DFT results

formula, space group, case, functional, remark, result
tetragonal NaLiRaSnSe4, I-4, ε_biax = -2.4% in the (001) plane, mTASK, -, calculated lowest direct band-gap energy E_dir 3.330 eV
tetragonal Rh8Co, I4/mmm, at 6 GPa, PBEsol, "doubtful: the cells may be in different spin or electronic states, so their differences needn't come from the stated change", relative volume change -1.570 %
BaCaMnO4, I4mm, +1.5% uniaxial strain along [001], r2SCANh, -, calculated bandgap 1.86 eV
rhombohedral Rh4CoSi2, R-3m, up-up-down spin configuration, HSE06, doubtful, E − E(parallel-spin start) -46.00 meV per Co atom
tetragonal WV4, I4/m, ε_biax = +1% in the (001) plane, PET-OMAD-S (machine-learned potential), -, strain-induced change in total energy 1.838 meV per atom; mean biaxial stress (tension positive) 2.197 GPa
MoCuAl2, P4/mmm, "+2.4% biaxial strain in the (100) plane, other dimensions held", r2SCAN, -, average nearest-neighbor distance 2.681 Å; shortest Mo nearest-neighbour distance 2.681 Å; longest Mo bond length in the first coordination shell 2.850 Å
tetragonal ordered Sr0.8Ca0.2O, I4/m, -, rigid-ion Morse (force field), -, bulk modulus K 82 GPa
orthorhombic Fe3CoPtNi7, Pmmm, -, r2SCAN+rVV10, -, magnetic moment per atom 1.38 μB/atom
monoclinic Ti2WAl2, C2/m, at 10 GPa, r2SCAN, -, unit cell dimension a 12.68 Å; lattice constant b 4.375 Å; c-axis lattice parameter 2.757 Å; calculated density 7.392 g cm⁻³; average nearest-neighbor distance 2.604 Å; shortest Ti nearest-neighbour distance 2.639 Å
W2B, I4/mcm, -, SG4, -, density of states within about 0.2 eV of the Fermi energy 0.579 states/eV per atom
tetragonal BaSrMnZn2As2O2, I4mm, -, WC, -, calculated bandgap 0.00 eV
Co2Pd3Pt3, Fmmm, -, EAM (force field), not the ground state, bulk modulus K 259 GPa
monoclinic AgAuPbO2, C2/c, -, MACE-MPA-0 (machine-learned potential), without LO-TO splitting, highest Γ-point phonon frequency 467 cm-1
Zr27O49, P3m1, "+1.6% biaxial strain in the (11-20) plane, other dimensions held", vdW-DF-cx, "doubtful: the cells may differ in a second way, such as a distortion that only some of them made, so their differences needn't come from the stated change", density of states within about 0.4 eV of the Fermi energy 0.187 states/eV per atom
NaSbSeTe, R3m, -, B3PW91, -, calculated lowest direct band-gap energy E_dir 2.129 eV
rhombohedral La2Co2Si, R-3m, -, r2SCAN, -, volume 23.4 Å³/atom
monoclinic InGa4As4Sb, Cm, -, HSE06, -, calculated bandgap 0.75 eV
hexagonal UFeGa, P-62m, +1.6% [0001] uniaxial strain, PBEsol, -, "density of states within about 0.2 eV of the Fermi energy 1.685 states/eV per atom; near-E_F spin polarization 29.59 %; maximum atom-resolved spin moment 0.737 μB; strain-induced change in total energy 1.954 meV per atom; uniaxial stress (+ tensile, − compressive) 2.127 GPa"
tetragonal Co5Ir, P4/mmm, -, PBEsol+SOC, -, magnetic moment per atom 1.35 μB/atom
CoRuCuAl2, P4mm, -, HSE06, -, calculated bandgap 0.00 eV
B2PAs, R3m, +2.4% biaxial strain in the (10-10) plane, GFN1-xTB (tight binding), -, hole effective mass m_h* harmonically averaged over directions 0.223 m_e; strain-induced change in total energy 16.48 meV per atom; mean biaxial stress (tension positive) 8.419 GPa
K2Cd, P6/mmm, -, r2SCAN+SOC, -, density of states within about 0.2 eV of the Fermi energy 0.804 states/eV per atom; average Fermi velocity 5.375 10⁵ m/s
cubic Pb2CoNbO6, Fm-3m, -, WC, doubtful: it includes the strain energy of another functional's geometry, formation energy from the elements -1.81 eV per atom
cubic CoIrCuZn, F-43m, -, PET-OMat-S (machine-learned potential), -, elastic modulus C11 171.4 GPa; elastic modulus C12 192.6 GPa; elastic modulus C44 101.1 GPa
monoclinic Ba2Cu2Cd2Te5, C2/m, -, r2SCAN+D3(BJ)-ATM, -, calculated lowest direct band-gap energy E_dir 1.126 eV
tetragonal ordered Sn0.125Ge0.125Si0.75, I-4, "ε_biax = +2.4% in the (100) plane, all other strains zero", HSE06, -, conduction-band effective mass 0.26 m_e
orthorhombic Ba2Mg6Si2Ge, Ima2, -, HSE06, doubtful: it includes the strain energy of another functional's geometry, ΔE relative to the Amm2 configuration 0.021 meV per atom
CaNi3Si2, P6/mmm, -, r2SCAN+rVV10, -, density of states within about 0.2 eV of the Fermi energy 0.597 states/eV per atom
trigonal Li2WF6, P-31c, -, r2SCAN, "doubtful: the average over energy may be far from the value at the Fermi level itself, and can even change the other way", density of states within about 0.4 eV of the Fermi energy 0.903 states/eV per atom
monoclinic C6H6IN, P21/m, -, rVV10, -, formation energy from the elements -0.09 eV per atom
hexagonal Ni3In, P63/mmc, ε_biax = +1.5% in the (0001) plane, CHGNet 0.3.0 (machine-learned potential), -, volume 13.2 Å³/atom
trigonal Ca3Ga3Si2TaO14, P321, -, r2SCAN, -, calculated bandgap 4.68 eV